Calculated properties

formula	space group	system	theory	remark	A_iso(¹⁷⁷Hf) [MHz]	¹⁷⁷Hf dipolar HFC A_dip (A∥ = A_iso + 2A_dip) [MHz]
monoclinic HfO₂	P2₁/c	Ir substituting for Hf, charge -2, spin 1/2, about C1 symmetry, nucleus: Hf with 7 O at 2.04 to 2.21 Å, 3.56 Å from the atom with the most spin	r2SCAN on HSE06 geometries	hardly checked against measurements for such a metal; this charge is never the stable one; the isotropic part lacks core polarization	5.86	0.48
ZrHfO₄	Pc	Ta–Sr defect pair (Ta(Hf)–Sr(Hf)), polar orthorhombic phase, Hf and Zr in alternate (001) planes, charge 0, spin 1/2, about C1 symmetry, nucleus: Hf with 7 O at 2.03 to 2.26 Å, 2.08 Å from the atom with the most spin	PBEsol on HSE06 geometries	this charge is never the stable one; the isotropic part lacks core polarization	-18.4	-0.74